Simulation summary

When gadolinium- and scandium-doped Pca2_1 ZrO₂ with the two dopants on 3.12% and 3.12% of the cation sites respectively and 1.56% of the O sites vacant for charge compensation (stress-free, one quasi-random Zr30GdScO63 cell) is calculated with DFT (LDA) (remark: not checked against measurements), the Hill bulk modulus is 221 GPa and the Hill shear modulus is 102 GPa.

When polar orthorhombic (Pca21) Hf₀.₇₅Zr₀.₂₅O₂ (stress-free, one quasi-random Hf24Zr8O64 cell) is calculated with hybrid DFT (HSE06) (remark: not checked against measurements), the Hill bulk modulus is 219 GPa and the Hill shear modulus is 117 GPa.

We ran hybrid DFT (HSE06) on HfO₂:Nd (Pca2₁, 12.5% cation-site substitution, 3.12% of O sites vacant for charge balance) (stress-free, one quasi-random Hf28Nd4O62 cell) (remark: not checked against measurements; the polar phase is strongly distorted) and found that its Hill bulk modulus is 185 GPa and its Hill shear modulus is 89 GPa.

We ran r²SCAN+rVV10 on Er-doped m-ZrO₂ (P21/c), 12.5 cat% Er, with 3.12% compensating O vacancies (stress-free, one quasi-random Zr28Er4O62 cell) (remark: not checked against measurements) and found that its Hill bulk modulus is 180 GPa and its Hill shear modulus is 85 GPa.

We ran hybrid DFT (HSE06) on lanthanum- and titanium-doped Pca2_1 Hf₀.₅Zr₀.₅O₂ with the two dopants on 6.25% and 3.12% of the cation sites respectively and 1.56% of the O sites vacant for charge compensation (stress-free, one quasi-random Zr15Hf14La2TiO63 cell) (remark: not checked against measurements) and found that its Hill bulk modulus is 174 GPa and its Hill shear modulus is 93 GPa.

We ran DFT-PBEsol on polar orthorhombic (Pca21) HfO₂ with Sc on 3.12% of the cation sites and H on 1.56% of the anion sites (stress-free, one quasi-random Hf31ScO63H cell) (remark: not checked against measurements) and found that its Hill bulk modulus is 219 GPa and its Hill shear modulus is 111 GPa.

We ran r²SCAN+rVV10 on La-doped m-Hf₀.₅Zr₀.₅O₂ (P21/c), 6.25 cat% La, with 1.56% compensating O vacancies (stress-free, one quasi-random Hf15Zr15La2O63 cell) (remark: not checked against measurements) and found that its Hill bulk modulus is 159 GPa and its Hill shear modulus is 92 GPa.

When ZrO₂:Be (Pca2₁, 9.38% cation-site substitution, 4.69% of O sites vacant for charge balance) (stress-free, one quasi-random Zr29Be3O61 cell) is calculated with DFT-PBEsol (remark: not checked against measurements; a more distorted form of the stress-free polar phase is lower), the Hill bulk modulus is 188 GPa and the Hill shear modulus is 80 GPa.

We ran hybrid DFT (HSE06) on Hf₀.₅Zr₀.₅O₂:Gd (Pca2₁, 18.8% cation-site substitution, 4.69% of O sites vacant for charge balance) (stress-free, one quasi-random Hf13Zr13Gd6O61 cell) (remark: not checked against measurements; the polar phase is strongly distorted; a more distorted form of the stress-free polar phase is lower) and found that its Hill bulk modulus is 193 GPa and its Hill shear modulus is 83 GPa.

When yttrium- and gadolinium-doped Pca2_1 Hf₀.₅Zr₀.₅O₂ with the two dopants on 3.12% and 3.12% of the cation sites respectively and 1.56% of the O sites vacant for charge compensation (stress-free, one quasi-random Hf15Zr15YGdO63 cell) is calculated with DFT-PBEsol (remark: not checked against measurements), the Hill bulk modulus is 206 GPa and the Hill shear modulus is 99 GPa.

When polar orthorhombic (Pca21) HfO2 with Gd on 3.12% of the cation sites, Sc on 3.12% of the cation sites and compensating vacancies on 1.56% of the O sites (stress-free, one quasi-random Hf30GdScO63 cell) is calculated with hybrid DFT (HSE06) (remark: not checked against measurements), the Hill bulk modulus is 214 GPa and the Hill shear modulus is 110 GPa.

We ran r²SCAN+rVV10 on tetragonal (P42/nmc) ZrO2 with Al on 12.5% of the cation sites and compensating vacancies on 3.12% of the O sites, with the dopants filling adjacent cation planes in turn, normal to the polar phase's a axis (stress-free, Zr28Al4O62 cell) (remark: not checked against measurements) and found that its Hill bulk modulus is 145 GPa and its Hill shear modulus is 54 GPa.